Simulation summary

A C atom (bonded to H and 2 C; one of 4 alike) of intact adsorbed benzotriazole on clean NiAl(110) (surface concentration Γ = 1.08 nm⁻²) was studied in RPBE ΔSCF on r2SCAN+rVV10 geometries (remark: not checked against measurements), where its core-level C 1s binding-energy shift (relative to C bonded to H and 2 C in gaseous benzotriazole, a mean over 4 such atoms, after adding the adsorbate-free surface's work function) equals -1.42 eV.

Within transition-state theory on ωB97M-V//r2SCAN+rVV10, the ligand transfer O* + SiF4 → O-SiF3* + F*, which hands F to a top Zn atom (originally bonded to 3 O) on bare wurtzite ZnO(10-10) (1.34 nm² cell) (remark: not checked against measurements; a higher saddle may lie on the way; the saddle covers only a later part of the step) is found to have a log10 of the rate coefficient in s⁻¹ for crossing the activation barrier from the adsorbed state, 150 °C of 7.5, a log10 of the rate coefficient in s⁻¹ for crossing the activation barrier from the adsorbed state, 250 °C of 8.6 and a log10 of the rate coefficient in s⁻¹ for crossing the activation barrier from the adsorbed state, 350 °C of 9.3.

gaseous AlH2(OEt) (name: ethoxodihydridoaluminium) was studied in binary-encounter-Bethe (BEB) theory on G0W0 levels//ωB97X-D3(BJ) (remark: not checked against measurements), where its peak position of the electron-impact ionization cross section equals 73 eV.

Within rev-vdW-DF2//r2SCAN+rVV10, the reaction Co* + Cl* + H(Me2amd)(g) → Co(Me2amd)* + HCl(g) (Me2amd = N,N'-dimethylacetamidinate) at the added Co atom (originally bonded to 4 Cl) on CoCl2(10-14) with one added CoCl2 unit (1.49 nm^2 surface supercell) (remark: not checked against measurements; another spin state is close in energy) is found to have an energy of reaction for ligand uptake of -0.57 eV.

The band of the O-H stretch of weakly hydrogen-bonded OH bonded to Si (2 modes per cell) at the reacting site before the step O-HfCl3* + HCOOH → O-HfCl2(O2CH)* + HCl (earlier: HfCl4 binds at O-H and loses Cl as HCl) on α-cristobalite SiO2(101) surface with 4.9 single silanol groups per nm² (supercell cross-section 1.6 nm²) was studied in DFT (PBEsol), where its average bond length for the stretching mode equals 0.978 Å.

A C atom (bonded to 2 H, O and C; one of 3 alike) of intact adsorbed (3-aminopropyl)triethoxysilane on monoclinic HfO2(-111) hydroxylated to 2.3 bridged and 2.3 terminal OH groups/nm² (surface concentration Γ = 0.76 nm⁻²) was studied in HSE06 ΔSCF on r2SCAN+rVV10 geometries (remark: not checked against measurements; partly dissociated, with a bond stretched by over 18%; a bond of the surface opens), where its core-level C 1s binding-energy shift (relative to C bonded to 2 H, O and C in gaseous APTES) equals -0.58 eV.

Within r2SCAN+rVV10, a surface N atom (bonded to 2 Al, and to C of the adsorbate; 0.1 Å above the adsorbate-free surface's top heavy atom) beside intact adsorbed W(CO)6 on clean AlN(10-10) (surface concentration Γ = 1.08 nm⁻²) (remark: at best metastable, as a reacted form is lower; a bond of the surface opens) is found to have a shortest N–Al bond of 1.86 Å, a length of the longest nitrogen–aluminum bond of 1.88 Å and a N–C bond length to the adsorbate of 1.35 Å.

Within HSE06-D3(BJ)//r2SCAN+rVV10 with a ωB97M-V cluster correction, the etch step F(g) → F (on its neighbour Si), with the surface's Si-Si parted (the first reaction of F• near the Si-Si dimer bond of (*O)(*Si)(*SiF)SiF; O inserted in one of its back bonds) on Si(100)-(2×1) surface with every surface dimer terminated by one F per atom (1.18 nm^2 surface supercell) (remark: not checked against measurements; its electronic state is in doubt) is found to have an E(product) − E(separated reactants) of -3.48 eV.

Within DFT (r2SCAN), Cl hopping between interstitial positions in molybdenum mononitride (Pnma) (at the highest saddle along [010] from the kick-out minimum (Cl in the N site), Cl with 4 Mo and 4 N nearest neighbours, displaced Mo host atoms) is found to have an energy ħω of the lower of the two Cl modes transverse to the diffusion path (frozen lattice) of 30 meV and an energy ħω of the higher of the two Cl modes transverse to the diffusion path (frozen lattice) of 82 meV.

H3O⁺-mediated Si–O bond hydrolysis in Si(CH3)(OH)2–OSiH3 (low-k SiCOH cluster model) in aqueous solution (etchant at 1 mol/L, no additional explicit waters, associative path) was studied in ωB97M-V/C-PCM//B3LYP-D4 (remark: this method missed its lab check; the change with temperature is unreliable; with so few waters the barrier may be far off), where its log10(k_Eyring/s⁻¹) per bond at 80 °C with 1 mol/L etchant equals 4.7 and its log10(k_Eyring/s⁻¹) per bond at 160 °C with 1 mol/L etchant equals 6.2.

Within DFT (r2SCAN), grain boundary diffusion of Ag along the Σ3(112)[1-10] symmetric tilt boundary of fcc Rh (remark: this method missed its lab check) is found to have an E_segr vs the solute in its ground-state site in bulk Rh (<0 = bound) of -0.37 eV.

Within DFT (r2SCAN), an In atom (bonded to 6 O; 3.59 Å from the defect) at an O vacancy holding one H (charge -1; as H on metal; the missing O was bonded to 3 In and 1 Ga; nearest metals In at 2.1 Å, In at 2.2 Å, Ga at 2.5 Å, In at 2.7 Å and In at 3.6 Å) in amorphous In-Ga mixed oxide with a molar In-to-Ga ratio of 3:1 (remark: not checked against measurements; a learned potential made the glass; it may ionize in a larger cell; metals trap two of the electrons, and in HSE06 such forms are almost never as stable as charge +1; without the cell's charged background, about 0.2 eV higher per unit of positive charge; with the core hole its sign may differ) is found to have an In 1s binding energy shift without final-state effects, relative to the In average in the defect-free film of 0.17 eV and an initial-state contribution to the In 1s binding energy shift, referenced to the same atom with no defect present of 0.12 eV.

The bound vacancy–argon pair in aluminium (Fm-3m) (Ar coordinated by 12 Al, vacancy formation energy included, referenced to Ar gas) was studied in RPBE on rescaled r2SCAN geometries (remark: not checked against measurements), where its energy of solution ΔE_sol (ZPE not included) equals 5.17 eV and its ZPE-corrected solution energy (ZPE from r2SCAN) equals 5.20 eV.

Within r2SCAN+rVV10, the reaction SiH2Cl2 → SiH2Cl* + Cl* (dissociative adsorption) on clean TiN(100) (periodic surface cell, 1.16 nm²) (remark: its electronic state is in doubt) is found to have a zero-point vibrational contribution to the activation energy out of the adsorbed precursor state of -0.02 eV, a difference in zero-point energy between the transition state and the separated reactants of 0.03 eV and a zero-point energy correction to the reaction energy from the separated reactants to the product of 0.03 eV.

Within r2SCAN with HSE06 band edges, Nb on the Ga site (Nb_Ga) in ordered Ga0.125Al0.875N (Cm) (ordered alloy) (remark: such peaks were too low in GaN) is found to have an emission peak energy for radiative hole capture in charge state +1 of 2.03 eV.

The ligand transfer F* + HI → I* + HF, which hands I to a top Al atom (originally bonded to 2 O and 2 F) on fluorinated α-Al2O3(0001) with 10.2 F/nm² (1.37 nm^2 surface supercell) was studied in RPBE//r2SCAN+rVV10 (remark: r2SCAN+rVV10 missed its lab check on barriers; a lower path may exist; the starting site has a lower form), where its forward activation barrier starting from the adsorbed reactant equals 0.45 eV, its energy of the TS referenced to the separated reactants equals 0.71 eV and its E_TS − E_products(ads) equals 0.08 eV.